Computed values

r²SCAN predicts that an O atom (bonded to 2 In, 1 Ga and 1 Zn; 3.01 Å from the defect) at interstitial H (charge +1; as a hydroxyl; nearest metals Zn at 2.4 Å, Ga at 2.6 Å, Ga at 2.6 Å, In at 3.1 Å and Zn at 3.2 Å) in low-density amorphous InGaZnO₄ (5.53 g/cm³) (remark: not checked against measurements; a learned potential made the glass; without the cell's charged background, about 0.2 eV higher per unit of positive charge; with the core hole its sign may differ) has an initial-state O 1s binding-energy shift (relative to its element's mean in the defect-free film) of 0.52 eV and an initial-state O 1s binding-energy shift (relative to the same atom without the defect) of 0.01 eV.